{"formula": "CaAuF₄", "sg": "I4/mcm", "xc": "r2SCAN and HSE06", "ω_LO,max [1/cm]": 503}
{"formula": "Al₂CTe", "sg": "I-42d", "xc": "r2SCAN", "high-frequency dielectric constant": 8.37, "ionic contribution to the dielectric constant": 4.38, "refractive index n": 2.89, "birefringence δ": 0.139, "normal-incidence reflectance below the band gap": 0.237, "electronic part of the polarisability (α_el) [Å³ per formula unit]": 12.7}
{"formula": "PbB₄O₇ (lead tetraborate)", "sg": "Pmn2₁", "xc": "r2SCAN", "k²_max (thickness-shear mode) [%]": 1.4, "highest e_31,f under substrate clamping [C m⁻²]": 0.98, "largest energy harvesting figure of merit e_31,f²/ε [GPa]": 7.5}
{"formula": "Pd₂Sb", "sg": "Cmc2₁", "xc": "r2SCAN with spin–orbit coupling", "remark": "The undoped crystal's own electrons and holes change the coefficient by 10 μV/K or more up to 10²¹ per cm³ at 300 K, up to 10²¹ at 600 K and up to 10²¹ at 900 K, and the second set's often at heavier doping and lower temperature too. Those values, of which some even have their sign reversed, hang on the overlap, and on giving electrons and holes the same relaxation time. HSE06 gives these bands no gap", "intrinsic electrical conductivity divided by the relaxation time at 300 K [×10¹⁸ per Ω m s]": 190, "intrinsic electrical conductivity divided by the relaxation time at 600 K [×10¹⁸ per Ω m s]": 190, "intrinsic electrical conductivity divided by the relaxation time at 900 K [×10¹⁸ per Ω m s]": 190}